Calculated properties

HCOOH adsorbed on hydroxylated monoclinic HfO2(-111), with 2.3 terminal OH, 2.3 bridging OH and 2.3 H2O per nm², coverage 0.76 per nm², reacted: split into CHO2 (on Hf) and H (on O), 1 O-H bond opened
functional: HSE06-D3//r²SCAN+rVV10
remark: not checked against measurements; other products may be lower
reactive adsorption energy relative to the gas-phase molecule (negative = exothermic): -1.72 eV

amorphous Al2O3 with 7.2 OH per nm², C atom (in a molecule with no bond to the surface; bonded to H and 2 C; one of 5 alike) of intact adsorbed PhSH, coverage 0.90 per nm²
functional: HSE06 ΔSCF on r²SCAN+rVV10 geometries
remark: not checked against measurements; one small patch, and a learned potential made the glass; the surface is metastable, as it has a lower form
core-level C 1s binding-energy shift (relative to C bonded to H and 2 C in gaseous PhSH, 1.39 and 1.40 Å from its heavy neighbours): -0.16 eV

gas-phase reaction [InCl2Br]2 → 2 InCl2Br
functional: ωB97M-V//PBE0-D3(BJ)
enthalpy change of dissociation at 298 K: 123.5 kJ/mol
Gibbs energy change on reaction at 298 K and 1 bar: 69 kJ/mol
Gibbs energy change on reaction at 500 K and 1 bar: 29 kJ/mol
Gibbs energy change on reaction at 700 K and 1 bar: -11 kJ/mol

reaction Ti(N(CH3)2)2(NH2)* → Ti(N(CH3)2)2* + NH2* on N/Ti-terminated TiN(100)
functional: optB88-vdW//rev-vdW-DF2
remark: this method puts whole depositions too far uphill
reaction energy with each species adsorbed separately: 1.03 eV

quartz (SiO2) (P3221, #154), interstitial iron atom, charge +1, spin 3/2, about C2 symmetry, nucleus: Si with 4 O at 1.60 to 1.65 Å, 2.94 Å from the atom with the most spin, mean of 2 alike
functional: r²SCAN on HSE06 geometries
Voronoi atomic spin population ρ: -0.003 electrons

Si(100)-(2×1):H,NH2 (one of each per dimer, NH2 at the same end of every dimer in a row), band of the wag of NH2 bonded to Si (mixed with the Si-N stretch of NH2 bonded to Si; 3 modes per cell) at the reacting site before the step N-H* + SiMe3(NMe2) → N-SiMe3* + HNMe2, 1.2 nm² cell
functional: r²SCAN+rVV10
remark: less sure, as it couples to atoms that were held
intensity-weighted mean harmonic frequency: 527 1/cm
ν̃_harm with H replaced by ²H: 419 1/cm

an O vacancy in amorphous In-Ga-Zn oxide (In:Ga:Zn = 1:2:1), mean over sites
functional: DD-PBE0
remark: a learned potential made the glass; not checked against measurements
charge-state transition level (+2/0) under the CBM: 0.62 eV
+2/0 defect level depth below the conduction band edge (positive = below EC), after any hop to a lower-energy site in each charge state: 0.30 eV
+2/0 transition level below the conduction band, with both charges kept at one site: 0.72 eV

amorphous Ga-Zn-O with Ga:Zn = 1:5, O atom (bonded to 1 Ga and 3 Zn; to 1 Ga and 2 Zn without the defect; 3.06 Å from the defect) at interstitial H (charge -1; as a hydroxyl; nearest metals Zn at 2.5 Å, Zn at 2.6 Å, Zn at 2.7 Å, Zn at 3.0 Å and Zn at 3.0 Å)
functional: DFT-r2SCAN
remark: such values missed their lab check; a learned potential made the glass; it may ionize in a larger cell; metals trap two of the electrons, and in HSE06 such forms are almost never as stable as charge +1
¹⁷O quadrupolar coupling constant C_Q: -2.64 MHz
ηQ: 0.26